[r²SCAN+rVV10 with HSE06 band edges] Mg3Se2S (Cc), interstitial H: ε(−/+) − Ev = 1.99 eV, Ec − ε(−/+) = 1.86 eV
[r²SCAN with HSE06 band edges] triclinic Ru3Al2Si3 (P-1), native silicon interstitial, in the growth environment that most promotes this defect (remark: further charges may be stable): defect formation energy of the +2 charge state for EF at the valence band edge = 3.21 eV, defect formation energy of the 0 charge state for EF at the valence band edge = 4.20 eV
[r²SCAN+rVV10] tetragonal SrSbS2F (P4/nmm): monolayer thickness t (top to bottom atomic plane) = 10.40 Å, layer strain upon isolation from the bulk = 0.0 %, interlayer spacing in the crystal = 13.76 Å, minimum interatomic separation between neighbouring layers = 3.45 Å
[DFT (r2SCAN)] YCuO3 (Pbcm), (111) surface, ending in O over CuO2: surface energy γ = 1.05 J m⁻²
[r²SCAN with HSE06 band edges] tetragonal CuGa3As2Se2 (P-4m2), nitrogen substitutional on selenium: no. of unpaired electrons for defect charge 0 = 1, no. of unpaired electrons for defect charge -1 = 0.00
[r²SCAN+rVV10] hexagonal BaIn2P2 (P63/mmc), (0001)-oriented surface, outermost layer In, subsurface P: calculated electronic band gap of the surface = 0.10 eV
[r²SCAN+rVV10 with HSE06 band edges] 2H-MoS2 (P63/mmc), Ag on Mo's site: ε(−/0) − Ev = 0.62 eV, Ec − ε(−/0) = 0.85 eV, ε(2−/−) − Ev = 1.12 eV, Ec − ε(2−/−) = 0.35 eV
[DFT (r2SCAN)] LaMg2NbN4 (Pmn21), (010) surface, ending in Mg2N2 over N: surface energy γ = 1.08 J m⁻²
[DFT (r2SCAN)] tetragonal FeIr4 (I4/m), (1 1 0)-oriented surface, outermost layer half a plane of Fe, subsurface Ir: half the trace of the surface stress tensor (tensile positive) = 2.0 N/m
[r²SCAN+rVV10 with HSE06 band edges] Cd5SeS4 (R3m), interstitial Se: zero-phonon line for electron capture in charge state +1 = 1.37 eV, relaxation energy E_rel (electron capture, initial charge +1) = 0.37 eV, mean phonon energy ħω for electron capture at q = +1 = 24 meV, lower limit on the Huang–Rhys factor for electron capture by a center of charge +1 = 15.1, classical CC-diagram barrier to nonradiative electron trapping by a defect of charge +1 = 0.69 eV, PL peak position for radiative electron capture by the +1 charge state = 1.00 eV
[r²SCAN with HSE06 band edges] tetragonal Tb2Ti2O5S2 (I4/mmm), sulfur vacancy, in the growth environment that most promotes this defect (remark: further charges may be stable): defect formation energy with EF halfway between the VBM and CBM = -0.08 eV
[r²SCAN with HSE06 band edges] Th2O(PO4)2 (Cmce), Cl on O's site, site 4a at 0 0 0: no. of unpaired electrons for defect charge +1 = 0.00, no. of unpaired electrons for defect charge 0 = 1, no. of unpaired electrons for defect charge -1 = 0.00